DFT results

TaNbN (Cm), S on the N site (site 2 of 2), S doping level: 11.1%
functional: GGA-PBEsol
density of electronic states g(E) within roughly 0.4 eV on either side of the Fermi level: 0.489 states/eV per atom

Au$_3$Sn$_2$Ge$_2$ (C2/m), (001) face, slab thickness = 6.2 Å
functional: HSE06 hybrid DFT
calculated band gap: 0.00 eV

AlInBi4Se8 (P2/m)
functional: r2SCAN meta-GGA
remark: doubtful: it relaxed to a cell whose proportions differ from the given one's by over 8%
mean atomic volume: 27.6 A^3/atom

Au5Sn2Sb2 (C2/m)
functional: r2SCAN meta-GGA
B$_0$: 76 GPa

ordered SnSe$_{1.5}$Te$_{0.5}$ (Pm), 2D slab, 1L
functional: PET-MAD-S 1.6 (machine-learned potential)
remark: doubtful: it includes the strain energy of another functional's geometry
E$_{form}$: -0.30 eV atom⁻¹

ScSiSe$_3$ (R$\bar{3}$), 2D slab, 1L
functional: DFT-LDA
calculated direct gap E$_g$,dir: 1.313 eV

ordered MgGa$_{1.5}$Al$_{0.5}$O$_4$ (R3m), neutral Mg on the Ga site, supercell size: 28 atoms
functional: TASK
calculated max. energy gap near E$_F$: 5.362 eV
calculated E$_{LUMO}$ − E$_{HOMO}$: 0.000 eV

Cs2MgI4 (I4/mmm), (100) surface, 14.5 Å film
functional: MS2
conduction band minimum below the vacuum level: 2.48 eV

NbW$_3$S$_4$Te$_4$ (Pm)
functional: r2SCAN+D3(BJ)
unit-cell parameter a: 5.858 Å
length of lattice vector b: 3.389 Å
lattice constant c: 13.46 Å

PtPd$_2$Te$_3$Se$_3$ (R3), 2D slab, 1L
functional: r2SCAN+rVV10
E$_{form}$: -0.21 eV atom⁻¹

ilmenite-type zinc tin trioxide (R$\bar{3}$), As on the Sn site, 1 in every 8 substituted
functional: r2SCAN meta-GGA
energy of substitution: 2.86 eV

ordered Cs$_{0.5}$Rb$_{0.5}$ZnP (P$\bar{3}$m1), Ba on the Cs site, 1 in every 4 substituted
functional: r2SCAN meta-GGA
remark: doubtful
net μ$_{spin}$ per cell: 0.222 Bohr magnetons
maximum local spin moment: 0.046 Bohr magnetons

MgFe6Ge4 (R-3m), (0001) surface, 6.5 Å film
functional: GGA-PBEsol
maximum local spin moment: 1.874 Bohr magnetons

Mg7InCu2Ga2 (P1), middle pair
functional: r2SCAN+rVV10
remark: doubtful: it includes the strain energy of another functional's geometry
E$_{int}$ of the pair (< 0 for attraction): -0.004 eV

Hf2ZrTiSe8 (C2/m), sheet, 2 layers
functional: HSE12s
calculated band gap: 0.82 eV

NbV$_5$Ni$_2$ (P$\bar{4}$m2)
functional: SevenNet-0 (machine-learned potential)
E$_{form}$: -0.13 eV atom⁻¹

Fe$_2$Co$_3$NiPd$_2$ (P$\bar{1}$)
functional: EAM (force field)
mean atomic volume: 12.2 A^3/atom

TiMo$_3$S$_7$Se (Pm)
functional: GFN1-xTB (tight binding)
density of electronic states g(E) within roughly 0.4 eV on either side of the Fermi level: 0.457 states/eV per atom

Ti$_8$CN$_3$ (P$\bar{4}$m2), S on the N site (site 1 of 2), 1 in every 6 substituted
functional: r2SCAN meta-GGA
unit-cell parameter a: 4.228 Å
lattice constant c: 8.986 Å
average bond length at the dopant site (6 nearest neighbors): 2.257 Å
change in average atomic volume: 4.458 %

PdFe2Cu2Ni2 (P-1)
functional: BEEF-vdW
density of electronic states g(E) within roughly 0.4 eV on either side of the Fermi level: 0.780 states/eV per atom
spin polarization near E$_F$: -59.56 %
maximum local spin moment: 2.802 Bohr magnetons

YScPd (Pnma), (001) face, slab thickness = 12.5 Å
functional: WC
remark: doubtful: it includes the strain energy of another functional's geometry
surface energy: 1.41 J/m²

Co2C (Pnnm), Sn substituting for Co, 1 in 16
functional: HSE06 hybrid DFT
remark: doubtful: it relaxed to a cell whose proportions differ from the given one's by over 8%
density of electronic states g(E) within roughly 0.4 eV on either side of the Fermi level: 0.413 states/eV per atom

HgZn$_2$S$_3$ (R3m), (11$\bar{2}$0) face, slab thickness = 5.8 Å
functional: HSEsol
VBM depth below vacuum: 6.66 eV

TiAu2Zn2 (Cmcm)
functional: GGA-PBEsol
density of electronic states g(E) within roughly 0.4 eV on either side of the Fermi level: 0.444 states/eV per atom